Relaxed structures from a DFT study of interstitial Cr in B4C (Cm)

They can include metastable forms and reference structures, such as a clean host or a free molecule. Learned potentials proposed many of the starting structures, and made any amorphous part.

A periodic cell (B96C24Cr, charge +1, net moment 1 μB), relaxed in DD-RSH-CAM with forces of up to 0.13 eV/Å left:
121
Lattice="-4.8622 0 8.8409 -8.7521 -5.594 -0.0004 8.7521 -5.594 0.0004" pbc="T T T"
B -4.37 -8.381 0.008
B 0.008 -5.598 0.008
B 0.872 -9.747 0.515
B 0.878 -7.031 0.526
B -3.507 -6.941 0.535
B 5.277 -6.936 0.464
B -3.514 -4.227 0.479
B 0.877 -4.152 0.532
B 5.257 -4.22 0.526
B 0.881 -1.424 0.531
B -1.998 -9.277 1.346
B 3.809 -7.428 1.319
B 2.377 -6.476 1.333
B -6.38 -4.693 1.33
B -1.996 -3.691 1.31
B -1.988 -1.876 1.296
B -0.577 -10.272 1.415
B -4.947 -7.469 1.441
B -1.997 -7.478 1.352
B -6.372 -6.489 1.354
B -0.565 -6.498 1.439
B -0.569 -4.682 1.43
B 2.381 -4.681 1.35
B -4.959 -3.691 1.361
B 3.809 -3.693 1.436
B -0.568 -0.895 1.415
B 5.334 -6.919 2.199
B -3.438 -4.212 2.201
B 0.937 -9.762 2.262
B 0.954 -7.015 2.272
B -3.432 -6.944 2.289
B 0.94 -4.163 2.28
B 5.319 -4.202 2.275
B 0.933 -1.418 2.273
B -2.548 -2.754 2.709
B -4.478 -2.653 2.737
B -2.56 -8.376 2.797
B -6.95 -5.591 2.792
B 1.825 -5.584 2.793
B -4.357 -8.372 2.912
B -8.74 -5.592 2.889
B 0.032 -5.597 2.907
C 1.053 -8.389 3.083
C -3.322 -5.555 3.123
C 5.445 -5.59 3.078
C 1.047 -2.788 3.114
B -0.289 -8.413 3.549
B 4.101 -5.564 3.569
B -0.309 -2.84 3.561
B -4.67 -5.44 3.689
C -1.614 -8.41 4.084
C -6.041 -5.613 4.084
C 2.762 -5.561 4.084
C -1.656 -2.814 4.085
C -5.192 -2.612 4.163
B -6.813 -8.387 4.425
C -5.08 -8.38 4.396
B 1.927 -8.383 4.395
C -9.453 -5.606 4.381
B -2.388 -5.645 4.443
C -0.684 -5.608 4.403
Cr -3.629 -3.69 4.395
B -2.437 -0.014 4.404
B -1.559 -9.772 4.933
B -5.942 -6.953 4.946
B 2.794 -6.929 4.916
B -5.861 -4.25 4.939
B 2.824 -4.216 4.944
B -1.547 -1.431 4.939
B -1.529 -7.073 4.954
B -1.497 -4.202 4.992
B -8.792 -4.714 5.743
B -4.399 -1.974 5.725
B -3.003 -10.291 5.841
B -4.421 -9.289 5.761
B -4.425 -7.496 5.761
B 1.395 -7.489 5.84
B -8.797 -6.51 5.762
B -0.025 -6.514 5.767
B -0.004 -4.713 5.78
B -7.35 -3.721 5.828
B -3.005 -0.922 5.846
B -7.375 -7.491 5.863
B -2.962 -6.558 5.871
B 1.395 -3.706 5.864
B -2.906 -4.798 6.008
B -4.394 -3.868 6.09
B -1.479 -9.784 6.673
B -5.86 -6.976 6.698
B -1.449 -7.048 6.697
B -1.415 -4.195 6.736
B 2.909 -4.222 6.691
B -5.809 -1.388 6.661
B -1.486 -1.437 6.687
B -5.904 -4.241 6.76
B -4.977 -8.391 7.214
B -9.366 -5.606 7.199
B -0.557 -5.614 7.221
B -6.776 -8.397 7.338
B -11.163 -5.603 7.319
B -6.783 -2.797 7.319
B -5.014 -2.812 7.277
B -2.351 -5.638 7.387
C -1.342 -8.417 7.488
C 3.063 -5.613 7.486
C -1.35 -2.807 7.525
C -5.742 -5.628 7.552
B -2.687 -8.408 7.98
B -7.088 -5.63 8.008
B 1.723 -5.572 7.968
B -2.691 -2.783 8.024
C -4.024 -8.384 8.498
C -8.433 -5.594 8.492
C 0.389 -5.569 8.488
C -4.036 -2.784 8.527
C -7.506 -8.381 8.825
B -0.472 -8.384 8.786
B -13.603 -5.592 8.824
C -11.881 -5.592 8.814
C -3.124 -5.593 8.833
C -7.506 -2.784 8.784

A periodic cell (B96C24Cr), relaxed in DD-RSH-CAM:
121
Lattice="-4.8622 0 8.8409 -8.7521 -5.594 -0.0004 8.7521 -5.594 0.0004" pbc="T T T"
B -4.372 -8.381 0.008
B 0.007 -5.599 0.007
B 0.873 -9.748 0.516
B 0.878 -7.031 0.527
B -3.508 -6.942 0.537
B 5.281 -6.939 0.464
B -3.51 -4.226 0.487
B 0.876 -4.152 0.53
B 5.259 -4.221 0.523
B 0.882 -1.423 0.531
B -1.998 -9.277 1.345
B 3.811 -7.435 1.322
B 2.378 -6.478 1.334
B -6.375 -4.692 1.328
B 2.381 -4.683 1.349
B -2 -3.687 1.314
B -1.987 -1.881 1.302
B -0.575 -10.272 1.416
B -4.947 -7.47 1.442
B -2.001 -7.477 1.353
B -6.37 -6.488 1.353
B -0.566 -6.497 1.439
B -0.571 -4.681 1.429
B -4.957 -3.687 1.358
B 3.809 -3.694 1.434
B -0.568 -0.896 1.416
B 5.332 -6.921 2.194
B -3.44 -4.22 2.214
B 0.94 -9.762 2.263
B 0.952 -7.015 2.274
B -3.439 -6.939 2.294
B 0.939 -4.163 2.279
B 5.32 -4.202 2.273
B 0.937 -1.416 2.273
B -2.567 -2.754 2.726
B -4.476 -2.655 2.74
B -2.561 -8.375 2.794
B -6.938 -5.591 2.795
B 1.823 -5.584 2.792
B -4.357 -8.372 2.911
B -8.734 -5.592 2.889
B 0.028 -5.595 2.908
C 1.052 -8.389 3.085
C -3.325 -5.567 3.115
C 5.443 -5.589 3.076
C 1.045 -2.787 3.114
B -0.286 -8.409 3.558
B 4.098 -5.581 3.567
B -0.311 -2.837 3.569
B -4.647 -5.346 3.756
C -1.615 -8.408 4.083
C -6.037 -5.614 4.087
C 2.76 -5.559 4.083
C -1.655 -2.811 4.087
C -5.174 -2.608 4.164
B -6.813 -8.385 4.426
C -5.081 -8.38 4.396
B 1.936 -8.388 4.397
C -9.453 -5.604 4.38
B -2.406 -5.641 4.435
C -0.691 -5.603 4.404
Cr -3.639 -3.727 4.375
B -2.438 -0.015 4.403
B -1.56 -9.772 4.932
B -5.941 -6.947 4.943
B 2.802 -6.933 4.913
B -5.859 -4.254 4.942
B 2.821 -4.215 4.942
B -1.549 -1.432 4.937
B -1.528 -7.066 4.953
B -1.528 -4.192 4.994
B -8.789 -4.712 5.741
B -4.402 -1.981 5.723
B -3.004 -10.293 5.841
B -4.424 -9.291 5.759
B -4.424 -7.498 5.761
B 1.4 -7.486 5.836
B -8.797 -6.509 5.76
B -0.022 -6.515 5.769
B -0.013 -4.715 5.776
B -7.344 -3.718 5.828
B -3.007 -0.927 5.844
B -7.373 -7.491 5.863
B -2.957 -6.566 5.874
B 1.39 -3.707 5.862
B -2.925 -4.802 6.016
B -4.38 -3.866 6.085
B -1.478 -9.785 6.672
B -1.447 -7.052 6.693
B -5.859 -6.977 6.698
B -1.417 -4.203 6.734
B 2.907 -4.224 6.69
B -5.809 -1.387 6.658
B -1.485 -1.439 6.685
B -5.897 -4.242 6.757
B -4.978 -8.393 7.212
B -9.366 -5.607 7.198
B -0.555 -5.614 7.217
B -6.776 -8.398 7.336
B -11.162 -5.605 7.317
B -6.779 -2.799 7.319
B -5.011 -2.808 7.268
B -2.354 -5.639 7.378
C -1.336 -8.42 7.486
C 3.063 -5.611 7.487
C -1.351 -2.81 7.524
C -5.746 -5.632 7.556
B -2.68 -8.403 7.977
B -7.089 -5.619 8.013
B 1.72 -5.589 7.958
B -2.696 -2.792 8.012
C -4.021 -8.385 8.495
C -8.435 -5.593 8.493
C 0.389 -5.571 8.486
C -4.036 -2.782 8.527
B -4.853 -11.186 8.826
C -7.507 -8.382 8.824
B -0.468 -8.389 8.785
C -11.882 -5.592 8.813
C -3.124 -5.594 8.831
C -7.504 -2.782 8.783

A periodic cell (B96C24Cr, charge -2), relaxed in DD-RSH-CAM:
121
Lattice="-4.8622 0 8.8409 -8.7521 -5.594 -0.0004 8.7521 -5.594 0.0004" pbc="T T T"
B -0.022 -11.169 0
C -2.653 -8.392 0.002
B -0.021 -5.613 0
B -4.379 -2.797 0.007
B 4.074 -2.795 0.097
B 0.838 -9.729 0.519
B 0.842 -7.051 0.519
B -3.485 -6.987 0.509
B 5.244 -6.95 0.525
B -3.506 -4.237 0.522
B 0.819 -4.17 0.521
B 5.266 -4.202 0.514
B 0.821 -1.422 0.522
B -1.991 -9.271 1.33
B -1.993 -7.507 1.328
B -2.01 -3.697 1.329
B -2.01 -1.899 1.327
B -0.603 -10.26 1.43
B 2.324 -6.586 1.377
B -0.603 -6.518 1.432
B -6.389 -6.311 1.379
B 2.363 -4.875 1.377
B -0.602 -4.701 1.429
B -6.431 -4.602 1.375
Cr 2.332 -2.796 1.384
B -0.602 -0.89 1.429
B 3.804 -7.492 1.452
B -4.948 -3.693 1.452
B -4.898 -7.089 1.603
B 3.853 -4.103 1.614
B 0.88 -9.728 2.286
B 0.882 -7.051 2.285
B -7.846 -6.972 2.294
B 5.33 -6.955 2.281
B -3.343 -6.897 2.279
B 5.414 -4.29 2.282
B -3.422 -4.23 2.277
B 0.905 -4.214 2.296
B -2.58 -8.39 2.787
B 1.739 -5.658 2.843
B -7.013 -5.526 2.841
B -2.553 -2.796 2.79
B -4.452 -8.391 2.878
B -8.774 -5.564 2.919
B -0.022 -5.624 2.92
B -4.334 -2.797 2.914
C 1.049 -8.389 3.136
B -4.684 -5.835 3.109
C -3.231 -5.571 3.115
C 5.521 -5.613 3.116
B 4.065 -5.347 3.106
C 1.1 -2.795 3.116
B -0.3 -8.39 3.595
B -0.255 -2.799 3.555
C -5.921 -5.602 3.996
C 2.83 -5.585 3.998
C -1.644 -8.391 4.09
C -1.591 -2.796 4.079
B -6.798 -8.392 4.449
C -5.078 -8.387 4.412
C -9.468 -5.576 4.408
B -2.447 -5.579 4.44
C -0.717 -5.607 4.407
B -6.767 -2.796 4.413
C -5.047 -2.794 4.391
B -2.448 -0.017 4.44
B -5.928 -6.931 4.914
B 2.88 -6.924 4.9
B -5.868 -4.261 4.897
B 2.828 -4.255 4.914
B -1.569 -9.751 4.952
B -1.565 -7.03 4.951
B -1.548 -4.163 4.953
B -1.549 -1.431 4.952
B -4.433 -9.293 5.764
B -7.379 -7.471 5.845
B -4.434 -7.489 5.76
B 1.413 -7.478 5.828
B -8.801 -6.476 5.758
B -0.042 -6.509 5.761
B -8.796 -4.68 5.759
B -0.047 -4.713 5.758
B -7.338 -3.709 5.828
B -4.398 -3.698 5.766
B 1.375 -3.713 5.849
B -4.399 -1.899 5.762
B -3.006 -10.283 5.857
B -3.004 -6.498 5.86
B -2.99 -4.682 5.865
B -2.992 -0.908 5.866
B -1.485 -9.764 6.698
B -5.872 -6.962 6.68
B -1.482 -7.017 6.696
B 2.919 -6.967 6.677
B -5.832 -4.221 6.675
B -1.466 -4.16 6.694
B 2.883 -4.224 6.679
B -1.467 -1.431 6.689
B -5.01 -8.389 7.198
B -9.357 -5.588 7.208
B -0.602 -5.597 7.209
B -4.936 -2.796 7.218
B -6.809 -8.391 7.332
B -11.16 -5.591 7.33
B -2.406 -5.596 7.332
B -6.757 -2.798 7.309
C -1.301 -2.793 7.436
C -1.366 -8.39 7.53
C -5.734 -5.594 7.512
C 3.017 -5.594 7.511
B -2.721 -8.389 7.978
B -7.078 -5.593 8.001
B 1.675 -5.599 8.001
B -2.475 -2.795 8.316
C -4.066 -8.389 8.483
C -8.416 -5.59 8.498
C 0.339 -5.596 8.501
C -3.992 -2.796 8.52
C -3.16 -5.643 8.818
C -11.913 -5.539 8.818
C -7.509 -2.794 8.804

A periodic cell (B96C24Cr, charge -3, net moment 1 μB), relaxed in DD-RSH-CAM:
121
Lattice="-4.8622 0 8.8409 -8.7521 -5.594 -0.0004 8.7521 -5.594 0.0004" pbc="T T T"
C -2.654 -8.391 0.006
B 4.366 -8.391 0.007
B -0.01 -5.591 -0.001
B 8.742 -5.596 0
B 4.051 -2.795 0.119
B 0.837 -9.738 0.515
B -3.486 -6.989 0.521
B 0.843 -7.041 0.516
B 5.238 -6.95 0.523
B -3.511 -4.238 0.521
B 5.265 -4.2 0.525
B 0.82 -4.131 0.519
B 0.823 -1.463 0.521
B -1.976 -9.271 1.329
B -1.976 -7.508 1.327
B -2.015 -3.697 1.322
B -2.015 -1.899 1.32
B -0.601 -10.268 1.419
B 3.797 -7.488 1.45
B 2.32 -6.569 1.372
B -0.6 -6.511 1.422
B -6.377 -6.338 1.382
B 2.374 -4.847 1.379
B -0.61 -4.698 1.422
B -6.435 -4.619 1.369
B -0.611 -0.892 1.423
B -4.955 -3.697 1.451
Cr 2.338 -2.795 1.469
B -4.87 -7.068 1.646
B 3.88 -4.119 1.652
B -3.309 -9.878 2.294
B 0.882 -9.734 2.276
B 0.885 -7.044 2.275
B 5.329 -6.953 2.277
B -3.31 -6.902 2.293
B -3.423 -4.231 2.275
B 0.889 -4.204 2.296
B 0.889 -1.389 2.296
B -2.544 -8.39 2.793
B 1.737 -5.654 2.836
B -7.016 -5.531 2.835
B -2.558 -2.796 2.785
B -4.412 -8.391 2.886
B -8.774 -5.574 2.916
B -0.023 -5.614 2.916
B -4.339 -2.796 2.905
C 1.057 -8.389 3.115
B -4.685 -5.843 3.064
C -3.224 -5.567 3.116
C 5.529 -5.616 3.117
B 4.067 -5.341 3.068
C 1.09 -2.796 3.136
B -0.289 -8.393 3.57
B -0.261 -2.798 3.565
C -5.916 -5.608 3.984
C 2.835 -5.58 3.987
C -1.616 -8.392 4.104
C -1.602 -2.797 4.081
C -5.066 -8.386 4.415
C -9.469 -5.584 4.41
B -2.45 -5.573 4.444
C -0.718 -5.6 4.41
B -6.773 -2.797 4.399
C -5.053 -2.794 4.378
B -2.45 -0.023 4.443
B -6.79 -8.391 4.452
B -5.921 -6.929 4.912
B 2.874 -6.92 4.885
B -5.873 -4.266 4.882
B 2.835 -4.256 4.911
B -1.566 -9.756 4.954
B -1.561 -7.025 4.952
B -1.553 -4.159 4.961
B -1.554 -1.436 4.96
B -4.409 -1.9 5.748
B -4.43 -9.294 5.768
B -7.374 -7.473 5.848
B -4.431 -7.489 5.764
B 1.404 -7.475 5.814
B -8.804 -6.486 5.765
B -0.043 -6.499 5.759
B -8.797 -4.69 5.755
B -0.05 -4.703 5.765
B -7.347 -3.713 5.814
B -4.407 -3.698 5.753
B -3.004 -10.285 5.858
B -3.002 -6.497 5.86
B -2.994 -4.681 5.868
B 1.38 -3.713 5.851
B -2.996 -0.91 5.87
B -1.483 -9.767 6.697
B -5.87 -6.961 6.683
B -1.48 -7.014 6.696
B 2.907 -6.967 6.66
B -5.844 -4.222 6.659
B -1.474 -4.154 6.706
B 2.886 -4.227 6.682
B -1.474 -1.437 6.703
B -5.009 -8.389 7.203
B -9.356 -5.593 7.211
B -0.601 -5.592 7.212
B -4.963 -2.797 7.188
B -6.808 -8.393 7.336
B -11.16 -5.59 7.333
B -2.406 -5.596 7.335
B -6.769 -2.798 7.291
C -1.369 -8.39 7.526
C -5.733 -5.588 7.51
C 3.02 -5.601 7.509
C -1.335 -2.793 7.466
B -2.722 -8.389 7.981
B -7.07 -5.596 8.019
B 1.685 -5.598 8.02
B -2.518 -2.791 8.366
C -4.064 -8.389 8.488
C -8.413 -5.592 8.501
C 0.343 -5.594 8.503
C -4.046 -2.795 8.467
C -3.151 -5.641 8.818
C -11.904 -5.538 8.818
C -7.518 -2.795 8.795

A periodic cell (B96C24Cr, charge +4, net moment 2 μB), relaxed in DD-RSH-CAM with forces of up to 0.12 eV/Å left:
121
Lattice="-4.8622 0 8.8409 -8.7521 -5.594 -0.0004 8.7521 -5.594 0.0004" pbc="T T T"
B 0.871 -9.746 0.506
B -3.509 -6.961 0.501
B 0.873 -7.041 0.502
B 5.197 -6.923 0.5
B -3.55 -4.263 0.497
B 0.91 -4.179 0.495
B 5.247 -4.228 0.5
B 0.909 -1.423 0.5
B -2.002 -9.291 1.322
B -2.002 -7.497 1.317
B -6.337 -6.473 1.314
B 2.373 -6.51 1.323
B -6.377 -4.686 1.322
B 2.415 -4.72 1.311
B -2.097 -3.715 1.293
B -2.1 -1.88 1.293
B -0.573 -10.259 1.427
B -4.941 -7.485 1.415
B 3.79 -7.487 1.432
B -0.575 -6.525 1.424
B -0.542 -4.752 1.423
B -4.962 -3.699 1.432
B 3.811 -3.705 1.417
B -0.549 -0.84 1.428
B -3.427 -6.971 2.248
B 5.326 -4.218 2.249
Cr -0.515 -2.791 2.234
B 0.953 -9.744 2.263
B -7.706 -6.983 2.293
B 0.95 -7.043 2.259
B 5.288 -6.952 2.276
B -3.462 -4.235 2.273
B 1.033 -4.216 2.288
B -2.547 -8.391 2.77
B -6.907 -5.561 2.796
B 1.842 -5.631 2.793
B -2.593 -2.797 2.834
B -4.332 -8.391 2.887
B -8.72 -5.555 2.929
B 0.032 -5.643 2.921
B -4.387 -2.798 2.919
C 1.08 -8.393 3.087
C -3.294 -5.603 3.071
C 5.458 -5.585 3.076
C 1.127 -2.811 3.146
B -0.266 -8.393 3.577
B -4.634 -5.598 3.563
B 4.117 -5.586 3.564
C -1.612 -8.391 4.063
C -5.973 -5.581 4.076
C 2.775 -5.602 4.074
C -1.48 -2.796 4.067
B -6.691 -8.387 4.392
C -5.017 -8.387 4.389
B 1.944 -8.391 4.41
C -9.464 -5.57 4.383
B -2.444 -5.61 4.392
C -0.714 -5.62 4.375
B 6.31 -5.583 4.396
C -5.086 -2.795 4.4
B 0.114 -2.85 4.481
B -1.568 -9.742 4.928
B -1.564 -7.041 4.924
B 2.818 -6.958 4.94
B -5.91 -6.927 4.927
B 2.84 -4.257 4.925
B -5.934 -4.227 4.939
B -1.585 -4.179 4.91
B -1.571 -1.414 4.912
B -4.428 -9.3 5.75
B -8.841 -6.483 5.71
B -0.046 -6.504 5.74
B -8.801 -4.683 5.745
B -0.099 -4.699 5.692
B -3.007 -10.282 5.837
B -7.386 -7.487 5.798
B -4.426 -7.486 5.752
B 1.373 -7.48 5.835
B -3.004 -6.5 5.838
B -3.019 -4.684 5.831
B -7.381 -3.702 5.838
B -4.434 -3.697 5.76
B 1.37 -3.681 5.796
B -4.432 -1.899 5.759
B -3.015 -0.91 5.832
B -1.486 -9.763 6.678
B -5.864 -6.955 6.685
B -1.477 -7.015 6.673
B 2.885 -6.968 6.685
B -5.868 -4.217 6.684
B -1.506 -4.166 6.672
B 2.886 -4.232 6.683
B -1.502 -1.425 6.671
B -5.017 -8.391 7.204
B -9.365 -5.601 7.194
B -0.608 -5.579 7.188
B -4.995 -2.796 7.21
B -6.811 -8.389 7.312
B -11.16 -5.598 7.304
B -2.406 -5.59 7.3
B -6.796 -2.795 7.305
C -1.368 -8.385 7.499
C -5.738 -5.589 7.506
C 3.017 -5.595 7.506
C -1.36 -2.796 7.487
B -2.723 -8.392 7.958
B -7.089 -5.595 7.967
B 1.666 -5.593 7.97
B -2.706 -2.794 7.969
C -4.063 -8.394 8.48
C -8.428 -5.605 8.48
C 0.325 -5.582 8.479
C -4.048 -2.799 8.509
B -4.85 -11.177 8.808
C -7.522 -8.39 8.792
B -0.508 -8.391 8.813
C -11.874 -5.589 8.798
B -4.85 -5.609 8.806
C -3.119 -5.602 8.794
C -7.56 -2.797 8.768
B -0.496 -2.799 8.816

A periodic cell (B96C24Cr, charge -4), relaxed in DD-RSH-CAM with forces of up to 0.15 eV/Å left:
121
Lattice="-4.8622 0 8.8409 -8.7521 -5.594 -0.0004 8.7521 -5.594 0.0004" pbc="T T T"
B 8.646 -5.595 0.001
B -4.361 -2.803 -0.001
B 0.921 -7.03 0.43
B 0.841 -9.761 0.531
B -3.498 -6.955 0.532
B 5.255 -6.955 0.55
B 5.236 -4.257 0.529
B -3.501 -4.232 0.535
B 0.852 -4.154 0.49
B 0.847 -1.428 0.529
B -1.997 -7.516 1.339
B -0.545 -6.551 1.306
B 2.41 -6.488 1.258
B 2.377 -4.679 1.294
B -2.013 -9.305 1.366
B -4.952 -7.464 1.424
B 3.806 -7.495 1.406
B -6.4 -6.495 1.365
B -6.407 -4.695 1.361
B -0.584 -4.71 1.37
B -4.964 -3.717 1.424
B -2.012 -3.699 1.363
B 3.801 -3.681 1.415
B -2.01 -1.901 1.362
B -0.593 -10.283 1.452
B -0.594 -0.909 1.451
B 1.029 -7.074 2.143
B 0.946 -4.156 2.21
B 0.901 -9.744 2.315
B 5.283 -6.973 2.279
B -3.434 -6.942 2.285
B -3.454 -4.235 2.283
B 5.293 -4.208 2.279
B 0.899 -1.449 2.31
B -0.01 -5.768 2.721
B 1.825 -5.623 2.7
B -2.556 -8.395 2.815
B -6.902 -5.593 2.814
B -2.604 -2.772 2.804
B -4.367 -8.364 2.887
B -8.735 -5.596 2.926
B -4.389 -2.807 2.886
C 0.978 -8.353 3.087
C -3.283 -5.585 3.091
C 5.392 -5.589 3.122
C 0.941 -2.835 3.131
B 4.043 -5.58 3.595
B -0.335 -7.831 3.717
B -0.425 -3.153 3.85
B -4.419 -5.616 4.043
C -1.658 -8.454 4.125
C -0.549 -6.294 4.114
C -5.928 -5.585 4.102
C 2.699 -5.605 4.09
C -1.778 -2.664 4.109
B -2.209 -5.588 4.283
B -2.462 -11.164 4.441
B -6.835 -8.359 4.398
C -5.116 -8.371 4.364
B 1.891 -8.385 4.394
C -9.469 -5.584 4.411
Cr 0.687 -4.658 4.357
C -5.108 -2.784 4.38
B -1.558 -9.766 4.931
B -5.948 -4.221 4.934
B -1.538 -4.044 4.893
B -1.61 -1.391 4.946
B -1.771 -7.129 4.987
B 2.802 -6.98 4.951
B -5.995 -6.921 4.952
B 2.818 -4.208 4.969
B -4.392 -9.241 5.747
B -4.445 -7.447 5.693
B -3.108 -6.369 5.705
B 0.055 -6.441 5.716
B -4.411 -3.652 5.737
B -8.837 -6.495 5.774
B -8.815 -4.7 5.767
B -2.965 -4.622 5.792
B -7.38 -3.709 5.849
B -4.451 -1.861 5.774
B -2.993 -10.25 5.861
B -7.384 -7.461 5.882
B 1.372 -7.514 5.885
B -3.026 -0.866 5.88
B 1.452 -3.668 6.051
B 0.316 -4.813 6.298
B -1.409 -7.009 6.647
B -5.737 -9.79 6.703
B -1.483 -9.758 6.699
B -5.863 -6.938 6.682
B 2.867 -6.927 6.707
B -5.852 -4.19 6.671
B -1.393 -4.156 6.666
B -1.514 -1.407 6.704
B -4.927 -8.351 7.182
B -9.383 -5.59 7.223
B -4.993 -2.764 7.206
B -11.185 -5.58 7.349
B -2.471 -5.539 7.262
B -6.777 -2.788 7.336
B -6.711 -8.34 7.371
B -0.742 -5.613 7.364
C -1.304 -8.38 7.503
C -5.729 -5.561 7.481
C 2.909 -5.546 7.518
C -1.344 -2.774 7.521
B 1.366 -5.391 7.577
B -2.654 -8.375 7.934
B -2.702 -2.888 7.932
B -7.073 -5.578 7.964
C -3.988 -8.409 8.462
C -8.405 -5.593 8.498
C -4.035 -2.785 8.487
C 0.275 -5.64 8.592
C -3.138 -5.578 8.745
B -9.233 -8.383 8.837
C -7.491 -8.398 8.835
C -11.93 -5.588 8.831
B -4.858 -5.591 8.784
C -7.502 -2.785 8.833

A periodic cell (B96C24Cr, charge +6), relaxed in DD-RSH-CAM with forces of up to 0.22 eV/Å left:
121
Lattice="-4.8622 0 8.8409 -8.7521 -5.594 -0.0004 8.7521 -5.594 0.0004" pbc="T T T"
B 0.859 -9.744 0.5
B -3.517 -6.96 0.489
B 0.859 -7.041 0.494
B 5.214 -6.928 0.501
B -3.536 -4.264 0.499
B 0.914 -4.172 0.476
B 5.237 -4.232 0.493
B 0.921 -1.423 0.475
B -2 -9.305 1.312
B -1.998 -7.485 1.307
B -6.339 -6.477 1.317
B 2.381 -6.509 1.319
B -6.381 -4.673 1.324
B 2.411 -4.706 1.317
B -2.076 -3.716 1.311
B -2.075 -1.882 1.316
B -0.582 -10.267 1.417
B -4.947 -7.48 1.415
B 3.793 -7.481 1.43
B -0.581 -6.521 1.413
B -0.537 -4.736 1.422
B -4.954 -3.716 1.431
B 3.813 -3.715 1.417
B -0.535 -0.868 1.433
B 0.943 -9.744 2.267
B -7.728 -6.975 2.269
B -3.418 -6.969 2.255
B 0.947 -7.035 2.267
B 5.288 -6.945 2.282
B -3.459 -4.247 2.277
B 1.029 -4.213 2.272
B 5.332 -4.218 2.254
Cr -0.525 -2.816 2.344
B -2.549 -8.394 2.777
B -6.917 -5.565 2.798
B 1.838 -5.625 2.796
B -2.591 -2.797 2.841
B -4.336 -8.393 2.887
B -8.729 -5.569 2.923
B 0.024 -5.611 2.925
B -4.377 -2.804 2.923
C 1.103 -8.386 3.074
C -3.288 -5.609 3.075
C 5.46 -5.577 3.076
C 1.129 -2.796 3.14
B -0.262 -8.376 3.558
B -4.637 -5.609 3.559
B 4.11 -5.593 3.556
C -1.616 -8.389 4.061
C -5.981 -5.586 4.074
C 2.767 -5.613 4.075
C -1.517 -2.789 4.099
B -2.444 -11.162 4.388
B -6.683 -8.395 4.378
C -5.02 -8.39 4.381
C -9.471 -5.573 4.375
B -2.445 -5.607 4.392
C -0.718 -5.595 4.378
B -6.802 -2.805 4.395
C -5.069 -2.801 4.402
B 0.096 -2.796 4.521
B -1.569 -9.737 4.921
B -1.558 -7.04 4.923
B 2.801 -6.961 4.928
B -5.907 -6.929 4.917
B 2.842 -4.265 4.918
B -5.942 -4.237 4.93
B -1.599 -4.176 4.921
B -1.603 -1.41 4.91
B -4.422 -7.49 5.75
B -8.846 -6.489 5.686
B -8.809 -4.668 5.739
B -0.103 -4.686 5.69
B -4.43 -1.9 5.749
B -3.007 -10.267 5.842
B -4.432 -9.305 5.751
B -7.388 -7.502 5.782
B 1.363 -7.484 5.837
B -3.008 -6.506 5.85
B -0.044 -6.496 5.753
B -3.023 -4.685 5.84
B -7.375 -3.725 5.842
B -4.438 -3.717 5.751
B 1.367 -3.688 5.784
B -3.029 -0.899 5.832
B -1.476 -9.756 6.68
B -5.866 -6.956 6.688
B -1.467 -7.018 6.682
B 2.894 -6.969 6.696
B -5.862 -4.224 6.687
B -1.505 -4.167 6.686
B 2.886 -4.239 6.682
B -1.503 -1.416 6.684
B -5.019 -8.399 7.204
B -9.364 -5.596 7.197
B -0.609 -5.577 7.2
B -4.997 -2.805 7.216
B -6.81 -8.395 7.31
B -11.165 -5.58 7.307
B -2.407 -5.6 7.313
B -6.793 -2.804 7.316
C -1.359 -8.387 7.504
C -5.731 -5.591 7.498
C 3.018 -5.6 7.498
C -1.33 -2.786 7.477
B -2.692 -2.792 7.944
B -2.718 -8.386 7.962
B -7.089 -5.602 7.958
B 1.667 -5.598 7.974
C -4.066 -8.391 8.482
C -8.43 -5.608 8.482
C 0.324 -5.585 8.486
C -4.035 -2.802 8.492
C -7.514 -8.394 8.79
B -0.499 -8.392 8.817
C -11.878 -5.576 8.791
B -4.85 -5.603 8.801
C -3.121 -5.609 8.793
B 3.903 -5.587 8.8
C -7.551 -2.797 8.784
B -0.487 -2.798 8.807
